Q: What does PET-OMAD-S (machine-learned potential) give for rhombohedral Ta4Nb2Mo3W3 (No. 166) (m/n superlattice, m = 1, n = 1)?
A: The formation energy per atom is 0.05 eV/atom.

Q: What does PBEsol give for triclinic Lu2TaNbO8 (No. 2) (m/n superlattice, m = 2, n = 2)?
A: The Debye temperature ΘD from the average sound velocity is 423.0 K.